[r2SCAN] Al2Co3Ge2 (space group Immm, No. 71), ε_biax = +1% in the (100) plane, all other strains zero: lowest optical phonon at the zone centre (negative if imaginary) = 105.9 cm⁻¹